Task: estimate the Boltzmann equation in r2SCAN, with Y's mass set to 165 result for YPaO4 in P4/mmm (temperature: 300, mass of: Y, mass: 165.0).
Answer: Tr(κph)/3 at T = 300 K from the phonon Boltzmann equation at the r2SCAN level, with one atomic species assigned a different mass 11.51 W m⁻¹ K⁻¹, r2SCAN Boltzmann-transport lattice thermal conductivity κl along the best-conducting direction at 300 K after mass substitution on one element 12.28 W m⁻¹ K⁻¹, lattice thermal conductivity along the least conductive direction at 300 K (BTE, r2SCAN, one element's atomic mass modified) 9.97 W m⁻¹ K⁻¹, r2SCAN-BTE phonon thermal conductivity anisotropy factor (highest/lowest direction) at 300 K after changing the atomic mass of one element 1.23, κ_lat (avg., isotopically pure, 300 K, r2SCAN-BTE, mass of one element modified) 11.51 W m⁻¹ K⁻¹ and average frequency-normalised phonon broadening at 300 K from Boltzmann transport in r2SCAN with a modified mass for one element 2.47 %

Task: estimate the Boltzmann equation in r2SCAN, with Si's mass set to 72.6 result for chalcopyrite BeSiAs2 in I-42d, no. 122 (temperature: 300, mass of: Si, mass: 72.6).
Answer: Tr(κph)/3 at T = 300 K from the phonon Boltzmann equation at the r2SCAN level, with one atomic species assigned a different mass 58.57 W m⁻¹ K⁻¹, r2SCAN Boltzmann-transport lattice thermal conductivity κl along the best-conducting direction at 300 K after mass substitution on one element 59.10 W m⁻¹ K⁻¹, lattice thermal conductivity along the least conductive direction at 300 K (BTE, r2SCAN, one element's atomic mass modified) 57.51 W m⁻¹ K⁻¹, r2SCAN-BTE phonon thermal conductivity anisotropy factor (highest/lowest direction) at 300 K after changing the atomic mass of one element 1.03, κ_lat (avg., isotopically pure, 300 K, r2SCAN-BTE, mass of one element modified) 59.81 W m⁻¹ K⁻¹ and average frequency-normalised phonon broadening at 300 K from Boltzmann transport in r2SCAN with a modified mass for one element 0.25 %

Q: What does Boltzmann equation in r2SCAN, with W's mass set to 96 give for rhombohedral ordered W0.5Mo0.5O3 in R3, no. 146 (temperature: 300, mass of: W, mass: 96.0)?
A: The Tr(κph)/3 at T = 300 K from the phonon Boltzmann equation at the r2SCAN level, with one atomic species assigned a different mass is 4.70 W m⁻¹ K⁻¹, the r2SCAN Boltzmann-transport lattice thermal conductivity κl along the best-conducting direction at 300 K after mass substitution on one element is 4.85 W m⁻¹ K⁻¹, the lattice thermal conductivity along the least conductive direction at 300 K (BTE, r2SCAN, one element's atomic mass modified) is 4.62 W m⁻¹ K⁻¹, the r2SCAN-BTE phonon thermal conductivity anisotropy factor (highest/lowest direction) at 300 K after changing the atomic mass of one element is 1.05, the κ_lat (avg., isotopically pure, 300 K, r2SCAN-BTE, mass of one element modified) is 4.71 W m⁻¹ K⁻¹ and the average frequency-normalised phonon broadening at 300 K from Boltzmann transport in r2SCAN with a modified mass for one element is 1.95 %.

Q: What does Boltzmann equation in r2SCAN, with Ta's mass set to 92.9 give for hexagonal Na3TaNb2O6 in P-6m2, no. 187 (temperature: 300, mass of: Ta, mass: 92.9)?
A: The Tr(κph)/3 at T = 300 K from the phonon Boltzmann equation at the r2SCAN level, with one atomic species assigned a different mass is 28.34 W m⁻¹ K⁻¹, the r2SCAN Boltzmann-transport lattice thermal conductivity κl along the best-conducting direction at 300 K after mass substitution on one element is 39.47 W m⁻¹ K⁻¹, the lattice thermal conductivity along the least conductive direction at 300 K (BTE, r2SCAN, one element's atomic mass modified) is 6.08 W m⁻¹ K⁻¹, the r2SCAN-BTE phonon thermal conductivity anisotropy factor (highest/lowest direction) at 300 K after changing the atomic mass of one element is 6.49, the κ_lat (avg., isotopically pure, 300 K, r2SCAN-BTE, mass of one element modified) is 28.35 W m⁻¹ K⁻¹ and the average frequency-normalised phonon broadening at 300 K from Boltzmann transport in r2SCAN with a modified mass for one element is 0.92 %.

Q: What does Boltzmann equation in r2SCAN+rVV10, with Be's mass set to 72.6 give for tetragonal BeGeN2 in I-42d, no. 122 (temperature: 300, mass of: Be, mass: 72.6)?
A: The Tr(κph)/3 at T = 300 K from the phonon Boltzmann equation at the r2SCAN level, with one atomic species assigned a different mass is 67.21 W m⁻¹ K⁻¹, the r2SCAN Boltzmann-transport lattice thermal conductivity κl along the best-conducting direction at 300 K after mass substitution on one element is 72.59 W m⁻¹ K⁻¹, the lattice thermal conductivity along the least conductive direction at 300 K (BTE, r2SCAN, one element's atomic mass modified) is 64.52 W m⁻¹ K⁻¹, the r2SCAN-BTE phonon thermal conductivity anisotropy factor (highest/lowest direction) at 300 K after changing the atomic mass of one element is 1.13, the κ_lat (avg., isotopically pure, 300 K, r2SCAN-BTE, mass of one element modified) is 70.90 W m⁻¹ K⁻¹ and the average frequency-normalised phonon broadening at 300 K from Boltzmann transport in r2SCAN with a modified mass for one element is 0.50 %.

Task: estimate the Boltzmann equation in r2SCAN, with Pt's mass set to 106.4 result for Pt3SeS2 in P42/mmc (temperature: 300, mass of: Pt, mass: 106.4).
Answer: Tr(κph)/3 at T = 300 K from the phonon Boltzmann equation at the r2SCAN level, with one atomic species assigned a different mass 46.46 W m⁻¹ K⁻¹, r2SCAN Boltzmann-transport lattice thermal conductivity κl along the best-conducting direction at 300 K after mass substitution on one element 53.21 W m⁻¹ K⁻¹, lattice thermal conductivity along the least conductive direction at 300 K (BTE, r2SCAN, one element's atomic mass modified) 32.94 W m⁻¹ K⁻¹, r2SCAN-BTE phonon thermal conductivity anisotropy factor (highest/lowest direction) at 300 K after changing the atomic mass of one element 1.62, κ_lat (avg., isotopically pure, 300 K, r2SCAN-BTE, mass of one element modified) 47.44 W m⁻¹ K⁻¹ and average frequency-normalised phonon broadening at 300 K from Boltzmann transport in r2SCAN with a modified mass for one element 0.34 %

Task: estimate the Boltzmann equation in r2SCAN, with O's mass set to 32 result for tetragonal lanthanum oxytelluride (La2O2Te) in I4/mmm, no. 139 (temperature: 300, mass of: O, mass: 32.0).
Answer: Tr(κph)/3 at T = 300 K from the phonon Boltzmann equation at the r2SCAN level, with one atomic species assigned a different mass 7.30 W m⁻¹ K⁻¹, r2SCAN Boltzmann-transport lattice thermal conductivity κl along the best-conducting direction at 300 K after mass substitution on one element 9.19 W m⁻¹ K⁻¹, lattice thermal conductivity along the least conductive direction at 300 K (BTE, r2SCAN, one element's atomic mass modified) 3.52 W m⁻¹ K⁻¹, r2SCAN-BTE phonon thermal conductivity anisotropy factor (highest/lowest direction) at 300 K after changing the atomic mass of one element 2.61, κ_lat (avg., isotopically pure, 300 K, r2SCAN-BTE, mass of one element modified) 7.43 W m⁻¹ K⁻¹ and average frequency-normalised phonon broadening at 300 K from Boltzmann transport in r2SCAN with a modified mass for one element 1.18 %

Q: What does Boltzmann equation in r2SCAN, with Se's mass set to 27 give for tetragonal Al2SeO6 in P4_2/mnm, no. 136 (temperature: 300, grain: 20, mass of: Se, mass: 27.0)?
A: The Tr(κph)/3 at T = 300 K from the phonon Boltzmann equation at the r2SCAN level, with one atomic species assigned a different mass is 47.88 W m⁻¹ K⁻¹, the r2SCAN Boltzmann-transport lattice thermal conductivity κl along the best-conducting direction at 300 K after mass substitution on one element is 56.69 W m⁻¹ K⁻¹, the lattice thermal conductivity along the least conductive direction at 300 K (BTE, r2SCAN, one element's atomic mass modified) is 43.47 W m⁻¹ K⁻¹, the r2SCAN-BTE phonon thermal conductivity anisotropy factor (highest/lowest direction) at 300 K after changing the atomic mass of one element is 1.30, the κ_lat (avg., isotopically pure, 300 K, r2SCAN-BTE, mass of one element modified) is 48.48 W m⁻¹ K⁻¹ and the average frequency-normalised phonon broadening at 300 K from Boltzmann transport in r2SCAN with a modified mass for one element is 0.57 %.

Q: What does Boltzmann equation in r2SCAN+rVV10, with Zn's mass set to 9 give for rhombohedral ZnAlAsSe in R3m, no. 160 (temperature: 300, grain: 20, mass of: Zn, mass: 9.0)?
A: The Tr(κph)/3 at T = 300 K from the phonon Boltzmann equation at the r2SCAN level, with one atomic species assigned a different mass is 45.13 W m⁻¹ K⁻¹, the r2SCAN Boltzmann-transport lattice thermal conductivity κl along the best-conducting direction at 300 K after mass substitution on one element is 45.54 W m⁻¹ K⁻¹, the lattice thermal conductivity along the least conductive direction at 300 K (BTE, r2SCAN, one element's atomic mass modified) is 44.32 W m⁻¹ K⁻¹, the r2SCAN-BTE phonon thermal conductivity anisotropy factor (highest/lowest direction) at 300 K after changing the atomic mass of one element is 1.03, the κ_lat (avg., isotopically pure, 300 K, r2SCAN-BTE, mass of one element modified) is 48.93 W m⁻¹ K⁻¹ and the average frequency-normalised phonon broadening at 300 K from Boltzmann transport in r2SCAN with a modified mass for one element is 0.52 %.

Q: What does Boltzmann equation in r2SCAN, with W's mass set to 96 give for CaWN2 in P63/mmc (temperature: 300, mass of: W, mass: 96.0)?
A: The Tr(κph)/3 at T = 300 K from the phonon Boltzmann equation at the r2SCAN level, with one atomic species assigned a different mass is 67.10 W m⁻¹ K⁻¹, the r2SCAN Boltzmann-transport lattice thermal conductivity κl along the best-conducting direction at 300 K after mass substitution on one element is 82.41 W m⁻¹ K⁻¹, the lattice thermal conductivity along the least conductive direction at 300 K (BTE, r2SCAN, one element's atomic mass modified) is 36.49 W m⁻¹ K⁻¹, the r2SCAN-BTE phonon thermal conductivity anisotropy factor (highest/lowest direction) at 300 K after changing the atomic mass of one element is 2.26, the κ_lat (avg., isotopically pure, 300 K, r2SCAN-BTE, mass of one element modified) is 73.36 W m⁻¹ K⁻¹ and the average frequency-normalised phonon broadening at 300 K from Boltzmann transport in r2SCAN with a modified mass for one element is 0.33 %.

Task: estimate the Boltzmann equation in r2SCAN, with Ga's mass set to 27 result for BeGaAlO4 in Pnma (temperature: 300, mass of: Ga, mass: 27.0).
Answer: Tr(κph)/3 at T = 300 K from the phonon Boltzmann equation at the r2SCAN level, with one atomic species assigned a different mass 23.05 W m⁻¹ K⁻¹, r2SCAN Boltzmann-transport lattice thermal conductivity κl along the best-conducting direction at 300 K after mass substitution on one element 28.07 W m⁻¹ K⁻¹, lattice thermal conductivity along the least conductive direction at 300 K (BTE, r2SCAN, one element's atomic mass modified) 14.63 W m⁻¹ K⁻¹, r2SCAN-BTE phonon thermal conductivity anisotropy factor (highest/lowest direction) at 300 K after changing the atomic mass of one element 1.92, κ_lat (avg., isotopically pure, 300 K, r2SCAN-BTE, mass of one element modified) 23.25 W m⁻¹ K⁻¹ and average frequency-normalised phonon broadening at 300 K from Boltzmann transport in r2SCAN with a modified mass for one element 0.74 %

Q: What does Boltzmann equation in r2SCAN+rVV10, with Si's mass set to 33 give for zinc-blende Ge0.5Si0.5 in F-43m, no. 216 (temperature: 300, mass of: Si, mass: 33.0)?
A: The Tr(κph)/3 at T = 300 K from the phonon Boltzmann equation at the r2SCAN level, with one atomic species assigned a different mass is 117.81 W m⁻¹ K⁻¹, the r2SCAN Boltzmann-transport lattice thermal conductivity κl along the best-conducting direction at 300 K after mass substitution on one element is 117.81 W m⁻¹ K⁻¹, the lattice thermal conductivity along the least conductive direction at 300 K (BTE, r2SCAN, one element's atomic mass modified) is 117.81 W m⁻¹ K⁻¹, the r2SCAN-BTE phonon thermal conductivity anisotropy factor (highest/lowest direction) at 300 K after changing the atomic mass of one element is 1.00, the κ_lat (avg., isotopically pure, 300 K, r2SCAN-BTE, mass of one element modified) is 157.80 W m⁻¹ K⁻¹ and the average frequency-normalised phonon broadening at 300 K from Boltzmann transport in r2SCAN with a modified mass for one element is 0.20 %.

Task: estimate the Boltzmann equation in r2SCAN, with Si's mass set to 72.6 result for orthorhombic ordered Ge0.5Si0.5O2 in Cmmm, no. 65 (temperature: 300, grain: 20, mass of: Si, mass: 72.6).
Answer: Tr(κph)/3 at T = 300 K from the phonon Boltzmann equation at the r2SCAN level, with one atomic species assigned a different mass 48.95 W m⁻¹ K⁻¹, r2SCAN Boltzmann-transport lattice thermal conductivity κl along the best-conducting direction at 300 K after mass substitution on one element 63.92 W m⁻¹ K⁻¹, lattice thermal conductivity along the least conductive direction at 300 K (BTE, r2SCAN, one element's atomic mass modified) 37.90 W m⁻¹ K⁻¹, r2SCAN-BTE phonon thermal conductivity anisotropy factor (highest/lowest direction) at 300 K after changing the atomic mass of one element 1.69, κ_lat (avg., isotopically pure, 300 K, r2SCAN-BTE, mass of one element modified) 50.82 W m⁻¹ K⁻¹ and average frequency-normalised phonon broadening at 300 K from Boltzmann transport in r2SCAN with a modified mass for one element 0.79 %

Q: What does Boltzmann equation in r2SCAN, with Cd's mass set to 200.6 give for Cu2CdSiTe4 in I-4 (temperature: 300, mass of: Cd, mass: 200.6)?
A: The Tr(κph)/3 at T = 300 K from the phonon Boltzmann equation at the r2SCAN level, with one atomic species assigned a different mass is 2.81 W m⁻¹ K⁻¹, the r2SCAN Boltzmann-transport lattice thermal conductivity κl along the best-conducting direction at 300 K after mass substitution on one element is 2.93 W m⁻¹ K⁻¹, the lattice thermal conductivity along the least conductive direction at 300 K (BTE, r2SCAN, one element's atomic mass modified) is 2.57 W m⁻¹ K⁻¹, the r2SCAN-BTE phonon thermal conductivity anisotropy factor (highest/lowest direction) at 300 K after changing the atomic mass of one element is 1.14, the κ_lat (avg., isotopically pure, 300 K, r2SCAN-BTE, mass of one element modified) is 2.86 W m⁻¹ K⁻¹ and the average frequency-normalised phonon broadening at 300 K from Boltzmann transport in r2SCAN with a modified mass for one element is 2.07 %.

Task: estimate the Boltzmann equation in r2SCAN+rVV10, with Be's mass set to 29 result for hexagonal BeHfSe2 in P6_3mc, no. 186 (temperature: 300, mass of: Be, mass: 29.0).
Answer: Tr(κph)/3 at T = 300 K from the phonon Boltzmann equation at the r2SCAN level, with one atomic species assigned a different mass 16.79 W m⁻¹ K⁻¹, r2SCAN Boltzmann-transport lattice thermal conductivity κl along the best-conducting direction at 300 K after mass substitution on one element 19.34 W m⁻¹ K⁻¹, lattice thermal conductivity along the least conductive direction at 300 K (BTE, r2SCAN, one element's atomic mass modified) 11.70 W m⁻¹ K⁻¹, r2SCAN-BTE phonon thermal conductivity anisotropy factor (highest/lowest direction) at 300 K after changing the atomic mass of one element 1.65, κ_lat (avg., isotopically pure, 300 K, r2SCAN-BTE, mass of one element modified) 17.38 W m⁻¹ K⁻¹ and average frequency-normalised phonon broadening at 300 K from Boltzmann transport in r2SCAN with a modified mass for one element 0.57 %